Relaxed structures from a DFT study of Na on Zn's site at the perfect basal screw dislocation in ZnO (P63mc)

They can include metastable forms and reference structures, such as a clean host or a free molecule. Learned potentials proposed many of the starting structures, and made any amorphous part.

The defect in the dipole's cell (NaO288Zn287, charge -1), relaxed in r2SCAN:
576
Lattice="16.8602 -15.5683 1.6174 16.7856 15.5684 -1.618 0 0 12.941" pbc="T T T"
O 23.572 7.468 -0.685
Zn 10.481 8.075 -0.645
O 12.349 7.463 -0.465
Zn 21.715 8.098 -0.49
O 21.717 10.081 -0.472
Zn 12.348 10.686 -0.473
O 21.715 4.886 -0.396
Zn 12.355 5.491 -0.397
O 17.958 7.487 -0.39
Zn 16.089 8.102 -0.382
O 16.092 10.078 -0.384
Zn 17.961 10.698 -0.381
O 16.093 4.887 -0.305
Zn 17.962 5.51 -0.305
O 17.96 12.674 -0.302
Zn 16.087 13.294 -0.292
O 12.333 2.273 -0.186
Zn 21.724 2.899 -0.246
O 17.951 2.302 -0.14
Zn 16.088 2.914 -0.131
O 16.12 -0.3 0.135
Zn 17.987 0.335 0.136
O 21.762 -0.29 0.174
Zn 12.382 0.312 0.193
O 3.935 2.279 0.209
Zn 30.113 2.911 0.187
O 18.002 -2.891 0.304
Zn 16.137 -2.272 0.295
O 12.39 -2.909 0.378
Zn 21.762 -2.266 0.39
O 10.537 -0.31 0.41
Zn 23.626 0.322 0.376
O 26.344 2.249 0.39
Zn 7.71 2.856 0.461
Zn 10.533 -2.276 0.576
O 7.71 4.831 0.591
Zn 26.373 5.465 0.601
O 10.533 -5.501 0.673
Zn 23.618 -4.876 0.671
O 23.606 -2.911 0.656
Zn 24.518 8.088 0.93
O 27.353 -5.523 0.961
Zn 6.796 -4.868 0.958
O 6.788 -2.886 1.006
O 24.537 4.838 1.007
Zn 9.545 5.465 1.009
O 9.543 7.44 0.974
Zn 27.355 -2.276 1.062
Zn 24.542 2.85 1.099
O 20.767 7.486 1.126
O 13.29 10.066 1.145
Zn 20.773 10.694 1.146
O 29.222 -2.913 1.25
Zn 4.925 -2.282 1.22
O 13.293 4.872 1.222
Zn 20.774 5.506 1.217
O 15.152 7.48 1.236
Zn 13.283 8.094 1.153
Zn 18.901 8.102 1.227
O 18.903 10.081 1.235
Zn 15.152 10.697 1.236
O 27.404 -0.318 1.283
Zn 6.781 0.342 1.287
O 9.483 2.236 1.253
O 18.902 4.897 1.312
Zn 15.158 5.505 1.313
O 15.156 12.67 1.326
Zn 18.899 13.292 1.317
O 4.939 -0.307 1.432
O 20.758 2.295 1.383
Zn 13.28 2.906 1.433
O 32.964 -0.302 1.496
Zn 1.183 0.319 1.497
Zn 29.232 0.322 1.451
O 15.144 2.289 1.487
Zn 18.903 2.921 1.472
O 15.198 -13.279 1.749
O 18.946 -0.292 1.743
Zn 15.186 0.321 1.747
Zn 18.937 -12.655 1.754
O 13.325 -0.31 1.816
Zn 20.817 0.343 1.781
O 29.183 2.285 1.813
Zn 4.878 2.909 1.829
O 18.951 -10.684 1.919
Zn 15.21 -10.063 1.922
O 15.195 -2.898 1.915
Zn 18.948 -2.265 1.916
O 13.348 -10.687 2.014
Zn 20.816 -10.06 2.005
O 15.207 -8.088 2
Zn 18.951 -7.459 2.007
O 18.951 -5.486 2.002
Zn 15.206 -4.872 2.003
O 20.811 -2.887 2.018
Zn 13.328 -2.281 1.994
Zn 9.547 0.324 2.017
Zn 27.32 2.896 1.995
O 20.814 -8.09 2.109
Zn 13.336 -7.475 2.082
O 13.34 -5.499 2.097
Zn 20.822 -4.86 2.09
O 24.623 -0.285 2.075
O 6.708 2.241 2.052
O 9.574 -2.894 2.198
O 27.336 4.866 2.223
Zn 6.761 5.471 2.213
O 9.585 -8.116 2.265
Zn 24.551 -7.486 2.306
O 24.557 -5.514 2.291
Zn 9.589 -4.873 2.287
Zn 24.567 -2.248 2.253
O 23.575 7.459 2.543
O 7.735 -5.497 2.577
Zn 26.408 -4.873 2.574
Zn 7.742 -2.259 2.629
O 10.499 4.847 2.627
Zn 23.584 5.471 2.615
Zn 10.478 8.087 2.59
O 26.401 -2.904 2.675
Zn 21.718 8.093 2.743
O 3.981 -2.896 2.836
O 23.534 2.259 2.759
O 21.712 4.895 2.838
Zn 12.352 5.495 2.838
O 12.344 7.467 2.771
O 17.958 7.489 2.844
O 21.718 10.076 2.761
Zn 12.344 10.691 2.763
Zn 30.144 -2.275 2.871
O 7.79 -0.285 2.863
Zn 26.369 0.326 2.888
Zn 10.477 2.888 2.873
O 16.095 4.887 2.929
Zn 17.963 5.512 2.928
Zn 16.089 8.103 2.853
O 16.094 10.078 2.852
Zn 17.962 10.698 2.853
O 17.962 12.674 2.933
Zn 16.09 13.293 2.946
O 12.331 2.273 3.048
Zn 21.707 2.917 3.001
O 2.13 -0.303 3.111
O 30.17 -0.307 3.068
Zn 3.992 0.329 3.057
Zn 32.025 0.319 3.121
O 17.953 2.297 3.089
Zn 16.09 2.914 3.102
O 18.002 -13.283 3.37
Zn 16.135 -12.657 3.366
O 16.133 -0.299 3.361
O 21.751 -0.289 3.414
Zn 12.377 0.313 3.427
Zn 18.004 0.33 3.353
O 3.934 2.279 3.444
Zn 30.121 2.91 3.429
O 16.15 -10.684 3.539
Zn 18.015 -10.057 3.536
O 18.004 -2.889 3.536
Zn 16.137 -2.272 3.529
O 21.755 -10.689 3.621
Zn 12.403 -10.071 3.631
O 18.012 -8.085 3.625
Zn 16.144 -7.464 3.616
O 16.146 -5.49 3.621
Zn 18.016 -4.862 3.619
O 12.388 -2.91 3.613
Zn 21.755 -2.261 3.634
O 10.534 -0.309 3.645
Zn 23.593 0.367 3.609
O 26.324 2.256 3.608
O 12.396 -8.093 3.701
Zn 21.758 -7.466 3.724
O 21.758 -5.493 3.709
Zn 12.396 -4.885 3.712
Zn 7.711 2.856 3.696
Zn 10.532 -2.274 3.812
O 7.712 4.831 3.826
Zn 26.376 5.477 3.839
O 23.612 -8.121 3.925
Zn 10.527 -7.484 3.881
O 10.532 -5.503 3.906
Zn 23.62 -4.855 3.905
O 23.609 -2.884 3.876
O 27.346 -5.509 4.193
Zn 6.794 -4.864 4.194
O 6.787 -2.882 4.241
O 24.538 4.857 4.237
Zn 9.545 5.471 4.244
O 9.541 7.446 4.208
Zn 24.517 8.091 4.161
Zn 27.344 -2.26 4.298
Zn 24.541 2.874 4.351
O 20.766 7.491 4.358
Zn 13.281 8.096 4.388
O 13.288 10.069 4.379
Zn 20.773 10.694 4.379
O 29.207 -2.907 4.484
Zn 4.925 -2.279 4.456
O 27.36 -0.301 4.493
Zn 6.782 0.343 4.522
O 9.483 2.235 4.489
O 13.292 4.874 4.456
O 18.899 4.898 4.545
Zn 15.156 5.506 4.545
Zn 20.769 5.512 4.453
O 15.15 7.481 4.47
Zn 18.9 8.104 4.463
O 18.903 10.082 4.47
Zn 15.151 10.697 4.471
O 20.748 2.299 4.619
O 15.153 12.67 4.56
Zn 18.901 13.292 4.552
O 4.939 -0.305 4.667
O 32.972 -0.303 4.733
Zn 1.189 0.321 4.732
Zn 29.2 0.317 4.685
O 15.141 2.289 4.716
Zn 13.278 2.907 4.667
Zn 18.894 2.922 4.708
O 15.204 -13.28 4.987
Zn 18.936 -12.655 4.988
O 13.323 -0.311 5.046
O 18.941 -0.292 4.97
Zn 15.184 0.32 4.971
Zn 20.809 0.348 5.025
O 29.174 2.284 5.044
O 15.195 -2.899 5.147
Zn 4.878 2.91 5.064
O 13.351 -10.687 5.249
O 18.951 -10.684 5.153
Zn 15.213 -10.063 5.156
Zn 20.816 -10.06 5.238
O 15.207 -8.087 5.234
Zn 18.95 -7.46 5.242
O 18.952 -5.487 5.237
Zn 15.206 -4.872 5.237
Zn 13.328 -2.281 5.228
Zn 18.945 -2.264 5.155
O 24.602 -0.269 5.245
Zn 27.313 2.892 5.224
O 20.813 -8.091 5.34
Zn 13.337 -7.473 5.318
O 13.339 -5.498 5.331
Zn 20.822 -4.859 5.329
O 20.807 -2.887 5.252
Zn 9.548 0.323 5.255
O 6.708 2.241 5.287
O 9.574 -2.894 5.433
Zn 6.763 5.47 5.448
O 9.586 -8.106 5.499
Zn 24.549 -7.477 5.542
O 24.553 -5.504 5.523
Zn 9.59 -4.872 5.52
Zn 24.554 -2.23 5.493
O 27.34 4.865 5.453
O 7.735 -5.494 5.809
Zn 26.402 -4.861 5.811
Zn 23.575 5.493 5.843
O 23.57 7.478 5.773
Zn 10.476 8.091 5.824
O 26.391 -2.892 5.909
Zn 7.742 -2.259 5.866
O 10.5 4.846 5.86
O 23.529 2.266 5.977
O 12.342 7.469 6.006
Zn 21.713 8.102 5.978
O 21.716 10.084 5.996
Zn 12.341 10.692 5.998
O 3.983 -2.895 6.07
Zn 30.139 -2.272 6.105
O 7.791 -0.285 6.099
Zn 26.339 0.319 6.135
Zn 10.479 2.887 6.108
O 21.708 4.9 6.07
Zn 12.353 5.496 6.074
O 17.956 7.489 6.078
Zn 16.088 8.104 6.088
O 16.094 10.079 6.086
Zn 17.962 10.699 6.088
Zn 21.704 2.919 6.241
O 16.09 4.888 6.163
Zn 17.958 5.513 6.162
O 17.962 12.675 6.167
Zn 16.089 13.295 6.178
O 2.132 -0.303 6.347
O 30.172 -0.304 6.287
Zn 3.994 0.329 6.293
O 12.333 2.272 6.284
O 17.94 2.3 6.318
Zn 16.08 2.915 6.336
Zn 32.025 0.32 6.35
O 18.004 -13.281 6.607
Zn 16.138 -12.656 6.604
O 16.114 -0.302 6.589
O 21.753 -0.283 6.64
Zn 17.981 0.332 6.572
Zn 12.382 0.311 6.663
O 3.936 2.279 6.68
Zn 30.114 2.912 6.661
O 16.15 -10.684 6.775
Zn 18.015 -10.06 6.771
O 12.39 -2.908 6.849
O 17.998 -2.895 6.768
Zn 16.135 -2.273 6.764
Zn 23.602 0.378 6.849
O 26.32 2.265 6.832
O 21.754 -10.688 6.856
Zn 12.405 -10.069 6.865
O 12.397 -8.091 6.935
O 18.011 -8.088 6.858
Zn 16.144 -7.465 6.852
O 16.143 -5.491 6.856
O 21.762 -5.506 6.938
Zn 12.398 -4.882 6.948
Zn 18.015 -4.865 6.855
Zn 21.748 -2.253 6.875
O 10.537 -0.31 6.881
Zn 7.711 2.854 6.931
Zn 21.761 -7.475 6.956
Zn 10.533 -2.276 7.048
Zn 10.53 -7.476 7.115
O 10.534 -5.495 7.14
Zn 23.617 -4.846 7.14
O 23.601 -2.88 7.106
O 7.711 4.828 7.061
Zn 26.389 5.49 7.069
O 23.615 -8.124 7.159
O 27.342 -5.505 7.425
Zn 6.796 -4.868 7.431
O 24.548 4.911 7.449
O 9.539 7.442 7.439
Zn 24.514 8.076 7.404
O 6.789 -2.885 7.477
Zn 27.339 -2.252 7.535
Zn 9.544 5.468 7.477
Zn 24.541 2.919 7.556
O 20.762 7.498 7.591
Zn 13.283 8.096 7.623
O 13.29 10.068 7.611
Zn 20.773 10.691 7.618
O 29.205 -2.908 7.717
Zn 4.925 -2.283 7.692
O 27.399 -0.296 7.698
O 9.484 2.234 7.724
O 13.293 4.871 7.69
Zn 20.761 5.518 7.683
O 15.152 7.479 7.705
Zn 18.896 8.106 7.698
O 18.901 10.084 7.705
Zn 15.152 10.698 7.705
Zn 6.783 0.341 7.759
O 20.728 2.295 7.842
O 18.891 4.897 7.778
Zn 15.158 5.504 7.784
O 15.156 12.671 7.793
Zn 18.9 13.291 7.787
O 4.94 -0.307 7.904
Zn 29.221 0.326 7.913
Zn 13.281 2.904 7.904
Zn 18.881 2.92 7.941
O 32.972 -0.301 7.964
Zn 1.189 0.321 7.967
O 15.144 2.288 7.957
O 15.198 -13.278 8.221
Zn 18.938 -12.654 8.225
O 18.891 -0.3 8.184
Zn 15.192 0.317 8.213
Zn 20.776 0.339 8.249
O 13.328 -0.309 8.284
O 29.17 2.291 8.28
Zn 4.879 2.909 8.3
O 18.951 -10.683 8.389
Zn 15.211 -10.063 8.393
O 15.197 -2.899 8.384
Zn 18.95 -2.263 8.384
O 24.683 -0.266 8.374
O 13.348 -10.686 8.484
Zn 20.817 -10.06 8.474
O 15.207 -8.088 8.47
Zn 18.948 -7.469 8.478
O 18.943 -5.5 8.472
Zn 15.207 -4.872 8.473
O 20.794 -2.929 8.464
Zn 13.331 -2.28 8.464
Zn 9.55 0.322 8.489
O 6.708 2.24 8.523
Zn 27.299 2.887 8.461
O 20.815 -8.09 8.577
Zn 13.336 -7.475 8.555
O 13.34 -5.498 8.568
Zn 20.818 -4.886 8.556
O 9.593 -8.094 8.733
O 9.574 -2.896 8.669
Zn 24.547 -2.179 8.72
O 27.334 4.861 8.691
Zn 6.763 5.469 8.682
Zn 24.549 -7.476 8.775
O 24.551 -5.505 8.755
Zn 9.588 -4.876 8.757
O 7.735 -5.502 9.047
Zn 26.399 -4.853 9.043
O 23.571 7.453 9.015
O 26.386 -2.888 9.144
Zn 7.743 -2.261 9.102
O 10.5 4.846 9.095
Zn 23.574 5.447 9.084
Zn 10.48 8.081 9.053
O 23.541 2.475 9.158
O 12.346 7.464 9.24
Zn 21.717 8.084 9.215
O 21.717 10.072 9.233
Zn 12.343 10.694 9.229
O 3.982 -2.897 9.307
Zn 30.141 -2.272 9.334
O 7.792 -0.287 9.335
Zn 26.331 0.324 9.319
Zn 10.479 2.887 9.342
O 21.686 4.925 9.306
Zn 12.354 5.492 9.309
O 17.958 7.487 9.315
Zn 16.089 8.103 9.323
O 16.093 10.078 9.321
Zn 17.961 10.699 9.324
O 16.094 4.884 9.4
Zn 17.964 5.51 9.401
O 17.961 12.675 9.403
Zn 16.088 13.294 9.413
O 30.179 -0.303 9.519
Zn 3.993 0.328 9.529
O 12.333 2.272 9.52
Zn 21.697 2.927 9.45
O 2.131 -0.303 9.582
Zn 32.03 0.322 9.585
O 17.95 2.292 9.565
Zn 16.09 2.91 9.576
O 18.003 -13.281 9.842
Zn 16.136 -12.656 9.838
O 16.125 -0.301 9.833
Zn 18.004 0.319 9.823
O 21.537 -0.368 9.857
Zn 12.383 0.311 9.899
O 3.935 2.279 9.915
Zn 30.113 2.912 9.896
O 16.148 -10.684 10.011
Zn 18.014 -10.062 10.008
O 18.005 -2.892 10.007
Zn 16.14 -2.272 10
O 21.755 -10.69 10.092
Zn 12.401 -10.074 10.102
O 18.01 -8.09 10.097
Zn 16.144 -7.464 10.088
O 16.144 -5.491 10.092
Zn 18.016 -4.863 10.088
O 12.391 -2.908 10.085
Zn 21.73 -2.268 10.09
O 10.538 -0.311 10.116
O 26.315 2.249 10.078
O 12.396 -8.094 10.172
Zn 21.761 -7.47 10.194
O 21.761 -5.499 10.18
Zn 12.398 -4.882 10.184
Na 23.55 0.398 10.194
Zn 7.711 2.855 10.166
O 23.608 -2.863 10.342
Zn 10.533 -2.277 10.283
O 7.712 4.83 10.296
Zn 26.382 5.482 10.309
O 23.614 -8.125 10.392
Zn 10.53 -7.476 10.355
O 10.534 -5.495 10.378
Zn 23.619 -4.835 10.367
O 27.35 -5.517 10.647
Zn 24.513 8.075 10.631
Zn 6.794 -4.872 10.665
O 6.787 -2.888 10.712
O 24.545 4.895 10.724
Zn 9.545 5.469 10.712
O 9.542 7.445 10.675
Zn 27.344 -2.253 10.763
Zn 24.524 2.906 10.779
O 20.764 7.494 10.837
O 13.288 10.066 10.845
Zn 20.773 10.69 10.849
O 29.213 -2.906 10.948
Zn 4.925 -2.282 10.927
O 27.386 -0.295 10.91
O 13.294 4.87 10.926
Zn 20.768 5.512 10.933
O 15.152 7.479 10.94
Zn 13.283 8.094 10.857
Zn 18.898 8.104 10.934
O 18.901 10.083 10.941
Zn 15.151 10.698 10.94
Zn 6.782 0.342 10.993
O 9.484 2.235 10.959
O 18.897 4.894 11.02
Zn 15.159 5.504 11.017
O 15.155 12.671 11.029
Zn 18.899 13.291 11.023
O 4.939 -0.307 11.139
Zn 29.214 0.324 11.134
O 20.756 2.296 11.086
Zn 13.282 2.903 11.139
O 32.969 -0.302 11.202
Zn 1.187 0.32 11.203
O 15.145 2.287 11.193
Zn 18.902 2.915 11.179
Zn 15.193 0.317 11.449
O 15.198 -13.277 11.456
Zn 18.937 -12.655 11.46
O 13.329 -0.309 11.521
O 18.897 -0.294 11.468
Zn 20.78 0.326 11.478
O 29.171 2.286 11.515
Zn 4.878 2.91 11.535
O 18.951 -10.684 11.626
Zn 15.21 -10.063 11.628
O 15.198 -2.898 11.62
Zn 18.949 -2.263 11.623
O 13.348 -10.686 11.721
Zn 20.816 -10.061 11.709
O 15.207 -8.088 11.706
Zn 18.949 -7.465 11.712
O 18.947 -5.494 11.707
Zn 15.206 -4.872 11.709
O 20.803 -2.908 11.735
Zn 13.331 -2.28 11.7
Zn 9.549 0.322 11.723
Zn 27.297 2.879 11.692
O 20.814 -8.091 11.811
Zn 13.336 -7.476 11.79
O 13.34 -5.5 11.803
Zn 20.82 -4.873 11.798
O 6.708 2.241 11.758
O 9.574 -2.897 11.905
O 24.762 -0.379 11.946
O 27.334 4.854 11.927
Zn 6.763 5.471 11.917
O 9.591 -8.102 11.97
Zn 24.549 -7.48 12.006
O 24.554 -5.506 11.985
Zn 9.587 -4.877 11.993
Zn 24.592 -2.29 11.979
O 7.734 -5.504 12.282
Zn 26.418 -4.897 12.277
Zn 7.742 -2.261 12.336
O 10.5 4.847 12.33
Zn 23.581 5.482 12.334
O 26.441 -2.941 12.382
O 23.55 2.233 12.44
O 3.981 -2.898 12.541
Zn 30.141 -2.274 12.57
O 7.792 -0.286 12.569
Zn 26.432 0.301 12.614
Zn 10.479 2.887 12.577
O 2.129 -0.304 12.818
O 30.163 -0.303 12.756
Zn 3.992 0.328 12.764
Zn 32.02 0.32 12.82
O 18.002 -13.282 13.077
Zn 16.136 -12.656 13.073
O 16.15 -10.684 13.246
Zn 18.014 -10.059 13.243
O 21.754 -10.688 13.327
Zn 12.398 -10.075 13.338
O 18.012 -8.086 13.333
Zn 16.144 -7.464 13.323
O 16.145 -5.49 13.328
Zn 18.015 -4.863 13.323
O 12.394 -8.096 13.408
Zn 21.758 -7.476 13.43
O 21.755 -5.506 13.418
Zn 12.396 -4.884 13.418
O 23.615 -8.122 13.627
Zn 10.526 -7.482 13.592
